{"compound": "Sn₂Ca₂AsP", "system": "film, in (110) orientation,, ≈12 Å thick, Ca → Ba substitution at the outermost Ca sites", "method": "hybrid DFT (HSE06)", "average DOS within approximately ±0.2 eV of the Fermi level [states/eV per atom]": 0.212}
{"compound": "SrBaCl₄(112̄0) slab", "space_group": "R3̄m, no. 166", "system": "slab thickness = 10.0 Å", "method": "hybrid DFT (HSE06)", "calculated min. direct gap [eV]": 5.931}
{"compound": "CaHCl₂", "space_group": "P1̄, no. 2", "system": "Te on the Cl site (site 1 of 2), 1 out of 20", "method": "hybrid DFT (HSE06)", "calculated largest energy gap near the Fermi level [eV]": 3.571, "calculated E_LUMO − E_HOMO [eV]": 1.453, "net magnetic moment of the simulation cell (spin only) [μB]": 1}
{"compound": "Zn₂AgMg(100) slab", "space_group": "I4̄m2, no. 119", "system": "slab thickness = 8.2 Å", "method": "HISS", "calculated band gap Eg [eV]": 0.00}
{"compound": "Ga4Al2PAs5", "space_group": "Pm", "system": "neutral Cu interstitial, 24-atom cell, from the pure elements", "method": "SevenNet-l3i5 (machine-learned potential)", "E_form [eV]": 0.99}
{"compound": "NbGaF6", "system": "(001) film, about 13 Å thick (on the ordered crystal's own axes), with Cl for the outermost F", "method": "WC", "VBM depth below vacuum [eV]": 7.26}
{"compound": "Al₄Cr(100) slab", "space_group": "I4/m, no. 87", "system": "slab thickness = 9.7 Å", "method": "DFT (LDA)", "remark": "doubtful: it includes the strain energy of another functional's geometry", "surface energy per unit area [J/m2]": 1.92}
{"compound": "TlRbS", "space_group": "R3m, no. 160", "system": "Ba on the Rb site, 1 out of 12", "method": "r2SCAN+D3(BJ)", "calculated largest energy gap near the Fermi level [eV]": 1.262, "calculated E_LUMO − E_HOMO [eV]": 0.453}
{"compound": "ScLaMg₆", "space_group": "P4/mmm, no. 123", "method": "HISS", "average DOS within approximately ±0.4 eV of the Fermi level [states/eV per atom]": 0.416}
{"compound": "ilmenite-type TiMgO₃", "system": "Y on the Ti site, 1 out of 8", "method": "DFT (r2SCAN)", "net magnetic moment of the simulation cell (spin only) [μB]": 1, "maximum spin magnetic moment on a single atom [μB]": 0.125}
{"compound": "La2TiIr4Ge3", "space_group": "P-4m2", "system": "neutral H interstitial, 30-atom cell", "method": "DFT-PBEsol", "average DOS within approximately ±0.4 eV of the Fermi level [states/eV per atom]": 0.657}
{"compound": "Al3BN2P2", "space_group": "P3m1", "method": "DFT-PBEsol", "average DOS within approximately ±0.2 eV of the Fermi level [states/eV per atom]": 0.086, "Hill-averaged shear modulus GH [GPa]": 73.43, "aggregate Young's modulus Y (VRH) [GPa]": 187.3, "elastic tensor component C11 [GPa]": 244.1, "elastic tensor component C12 [GPa]": 77.98, "elastic tensor component C13 [GPa]": 73.83}
{"compound": "Co₄AlTa", "space_group": "F4̄3m, no. 216", "method": "DFT (r2SCAN)", "calculated band gap Eg [eV]": 0.00}
{"compound": "HfNbMnCo", "space_group": "F-43m", "system": "neutral Hf vacancy, 32-atom cell, from the pure elements", "method": "DFT (r2SCAN)", "remark": "doubtful: it includes the strain energy of another functional's geometry", "E_form [eV]": 3.88}
{"compound": "Sc₂S₂BrI", "space_group": "Pmm2, no. 25", "system": "nanosheet, 2-layer stack", "method": "r2SCAN+rVV10", "calculated min. direct gap [eV]": 2.117}
{"compound": "Al₂CrNb₃C₂", "space_group": "P3m1, no. 156", "system": "neutral Al-on-Nb antisite (site 3 of 3), supercell of 32 atoms", "method": "DFT (r2SCAN)", "mean outward relaxation of the nearest neighbours around the defect [Å]": -0.020, "largest displacement magnitude among host-lattice atoms [Å]": 0.035}
{"compound": "W3GeSi5", "space_group": "Fmm2", "system": "As substituting for Si (next to 1 Ge, 4 Si and 5 W), 1 in 15", "method": "hybrid DFT (HSE06)", "remark": "doubtful: it includes the strain energy of another functional's geometry", "energy of substitution [eV]": 1.25}
{"compound": "NiBa₃O₄", "space_group": "R3̄c, no. 167", "method": "DFT-PBEsol", "maximum spin magnetic moment on a single atom [μB]": 1.244}
{"compound": "IrCoLaGe₂(100) slab", "space_group": "I4̄m2, no. 119", "system": "slab thickness = 6.1 Å", "method": "GAM", "average DOS within approximately ±0.2 eV of the Fermi level [states/eV per atom]": 0.699}
{"compound": "MgZrSn", "space_group": "P4/nmm", "method": "MACE-MPA-0 (machine-learned potential)", "B0 [GPa]": 91}
{"compound": "VTaSi₂As₂", "space_group": "P4mm, no. 99", "system": "Zr on the vanadium site, 1 out of 4", "method": "PBEsol+DMFT", "max. long-lived d moment (PM state) [μB]": 0.132, "largest instantaneous d-shell magnetic moment [μB]": 1.823}
{"compound": "SnNi₂Y₂(010) slab", "space_group": "Immm, no. 71", "system": "slab thickness = 11.1 Å", "method": "DFT (r2SCAN)", "surface energy per unit area [J/m2]": 1.27}
{"compound": "Rb2SnAs2", "space_group": "Ibam", "system": "P substituting for As, 1 in 12", "method": "hybrid DFT (HSE06)", "energy of substitution [eV]": 0.20}
{"compound": "GaCoGe(110) slab", "space_group": "F4̄3m, no. 216", "system": "slab thickness = 5.9 Å", "method": "BEEF-vdW", "remark": "doubtful", "average DOS within approximately ±0.2 eV of the Fermi level [states/eV per atom]": 0.875}